Computed values

- monoclinic GaCsTe2 [C2/c], (110)-oriented surface: r2SCAN+rVV10 surface energy 0.18 J/m2
- Sc4Hf3ZrFe16 [P-43m], (210) surface: DFT-r2SCAN surface energy 2.45 J/m2
- LiMnSe2 [I-42d], (213) surface: DFT-r2SCAN surface energy 0.38 J/m2
- orthorhombic CdTb2S4 [Pnma], (121)-oriented surface: DFT-r2SCAN surface energy 0.72 J/m2
- tetragonal Sn4Cu4Ti3 [I-42m], (114)-oriented surface: DFT-r2SCAN (remark: may be polar) surface energy 1.33 J/m2
- cubic Pt7Ge [Fm-3m], (331)-oriented surface: DFT-r2SCAN surface energy 1.55 J/m2
- tetragonal TiSc4N4 [I4/m], (310)-oriented surface: DFT-r2SCAN surface energy 1.46 J/m2
- orthorhombic NiCo2W2TaB3 [Pnma], (121)-oriented surface, non-spin-polarized: DFT-r2SCAN surface energy 3.49 J/m2
- rhombohedral Pd6Ca2Si [R-3m], (20-25)-oriented surface: DFT (LDA) surface energy 1.72 J/m2
- Na2MgSi [P63/mmc], (0001) surface: DFT-r2SCAN surface energy 0.27 J/m2
- cubic GaCo2Pa [Fm-3m], (210)-oriented surface: DFT-r2SCAN (remark: perhaps lowered by a distortion) surface energy 1.38 J/m2
- KNa2BiTe3 [P213], (110) surface: r2SCAN+rVV10 surface energy 0.33 J/m2
- LiTaO2 [Cm], (10-1) surface: DFT-r2SCAN (remark: perhaps lowered by a distortion) surface energy 1.01 J/m2
- monoclinic Ta16Zn7AgO48 [Cm], (110)-oriented surface: DFT-r2SCAN surface energy 1.03 J/m2
- TeF6 [R-3], (0001) surface: r2SCAN+rVV10 surface energy 0.10 J/m2
- CuIrTe2 [Pnnm], (201) surface: r2SCAN+rVV10 surface energy 0.59 J/m2